DFT results

With HISS, we obtain for Mo at the Al site near the interface of a-Al₂O₃ on ML MoS₂ (4-coordinated site (all O) in amorphous Al₂O₃, 2.0 Å away from interface 1) (remark: one site in one model; includes a wider rearrangement of the stack; the defect moves or rebonds away from this site; not converged with the cell's size; the same calculation in HSE06 missed its lab check) an ε(+2/+1) − E_VBM (monolayer MoS₂) of 1.53 eV.
Calculations on an interstitial H defect in the near-interface region of an amorphous SiO₂/monolayer MoS₂ stack (depth 0.4 Å in 1L-MoS₂ (from interface 2), 1 O neighbours at q = +1, 1 S neighbours at q = -1) with r²SCAN+rVV10 (remark: one site in one model; includes a wider rearrangement of the stack; the same calculation in HSE06 missed its lab check) yield an ε(+1/-1) − E_VBM (monolayer MoS₂) of 1.62 eV.